First-principles data

Sr2Te3Se3 (space group Cm) / mTASK / strong-absorption onset (α = 10 μm⁻¹) 2.240 eV / reflectance at 589 nm 32.80 % / n(589 nm) 3.652 / 589 nm extinction coefficient 0.312 / n(193 nm) 1.776 / 193 nm extinction coefficient 1.270
Sr2Sb2O2Se3 (space group C2/m) / DFT (PBEsol) / strong-absorption onset (α = 10 μm⁻¹) 1.461 eV / reflectance at 589 nm 45.21 % / n(589 nm) 4.024 / 589 nm extinction coefficient 2.033 / n(193 nm) 1.857 / 193 nm extinction coefficient 1.548
Ga5BAs6 (space group Pm) / DFT (PBEsol) / strong-absorption onset (α = 10 μm⁻¹) 1.825 eV / reflectance at 589 nm 41.76 % / n(589 nm) 4.440 / 589 nm extinction coefficient 0.950 / n(193 nm) 1.168 / 193 nm extinction coefficient 2.664
RaAlSiH (space group P3m1, trigonal) / HLE17 / strong-absorption onset (α = 10 μm⁻¹) 1.793 eV / reflectance at 589 nm 38.45 % / n(589 nm) 4.083 / 589 nm extinction coefficient 0.833 / n(193 nm) 0.946 / 193 nm extinction coefficient 1.680